DFT results

r2SCAN+rVV10 run on (1 1 0)-oriented Ta surface (Pm-3n, no. 223) finished: work function = 4.2 eV [experiment: Ta (phase not stated): work function 4.8 eV (single crystal, (110) face, clean surface)]
r2SCAN run on Pt2RhSi (Cmcm), (131) surface finished: work function = 5.3 eV
r2SCAN+rVV10 run on (0001)-oriented 1T-CrS2 surface finished: work function = 6.5 eV
r2SCAN+rVV10 run on (11-26)-oriented RaNbO3 surface (P6_3/mmc, no. 194) finished: work function = 2.2 eV
r2SCAN run on (30-31)-oriented PmAl3 surface (P6_3/mmc, no. 194) finished: work function = 3.7 eV
r2SCAN run on (10-10)-oriented Ni3Ga2Al surface (P-3m1, no. 164), non-spin-polarized finished: work function = 4.7 eV
r2SCAN run on YNiSi3 (Cmmm), (101) surface, no spin finished: work function = 3.9 eV
r2SCAN run on (1 0 1)-oriented ZrAl2Ge surface (I4/mmm, no. 139) finished: work function = 4.3 eV
r2SCAN run on (0 0 1)-oriented La3Cu4Si4 surface (Immm, no. 71) finished: work function = 2.4 eV
r2SCAN+rVV10 run on Ba2GaGeN (P21/m), (20-1) surface finished: work function = 2.6 eV
r2SCAN run on (01-12)-oriented ZnAl4 surface (R-3m, no. 166) finished: work function = 4.2 eV
r2SCAN+rVV10 run on Fe2VGa (Fm-3m), (331) surface finished: work function = 4.3 eV
r2SCAN run on (11-20)-oriented Nb2Re surface (P-3m1, no. 164) finished: work function = 4.5 eV
r2SCAN run on (1 1 0)-oriented Li2Pt3Cu2 surface (Ibam, no. 72) finished: work function = 4.0 eV
r2SCAN run on Fe2MnSn (P4/mmm), (111) surface finished: work function = 4.4 eV
PBEsol run on ZrAg6Al2 (I4/mmm), (109) surface finished: work function = 4.5 eV
r2SCAN run on (01-13)-oriented anti-CdI2-type Ta2C surface finished: work function = 4.1 eV
r2SCAN run on cubic Laves phase LaAl2 (Fd-3m), (311) surface finished: work function = 3.2 eV
r2SCAN run on (3 1 0)-oriented NaFe4Pt2 surface (P4_2/mnm, no. 136) finished: work function = 3.8 eV
r2SCAN+rVV10 run on (0001)-oriented AgNb2Se4 surface (R-3m, no. 166) finished: work function = 5.5 eV
PBEsol run on delta′-Ti2N (I41/amd), (001) surface finished: work function = 3.6 eV
r2SCAN run on ScRu2Ga (Fm-3m), (311) surface finished: work function = 3.5 eV
r2SCAN run on (1 -1 1)-oriented Ti8GeSi7 surface (P-1, no. 2) finished: work function = 4.4 eV
r2SCAN run on (0 0 1)-oriented WMo2Ni3Pd3 surface (Pbcm, no. 57), non-spin-polarized finished: work function = 4.9 eV